Formula; Case; Method; Remark; Result
SiO2(101) (α-cristobalite) with a surface hydroxyl density of 4.9 nm⁻² in the form of single silanols; "etch step (*O)2SiF2 + HF(g) → (*O)SiF3 + *OH (HF breaking the Si-O back bond, with a neighbouring group of the surface as the proton's relay; once the site has reacted with 1 HF), 1.63 nm² slab cell"; ωB97M-V//r2SCAN+rVV10 with a CCSD(T) cluster correction; r2SCAN+rVV10 missed its lab check on barriers; "activation barrier (from the adsorbed state) 1.77 eV; transition-state energy (relative to the separated reactants) 1.26 eV; reverse barrier 1.66 eV"
clean Si(001)-(2×1) surface, εxx = εyy = +3.0%; "reaction Ge2H6(g) → GeH3* + GeH3* (dissociative adsorption; the two halves go to facing atoms of two dimer rows) at whichever two nearby dimer atoms give the lowest path (bare Si and bare Si), in-plane supercell area 2.51 nm²"; HSE06-D3(BJ)//r2SCAN+rVV10; "r2SCAN+rVV10 missed its lab check on barriers; the path was followed in a higher electronic state"; "activation barrier (from the adsorbed state) 0.57 eV; transition-state energy (relative to the separated reactants) -0.32 eV; reverse barrier 2.27 eV; overall barrier (largest rise from any state to a later one) 0.57 eV"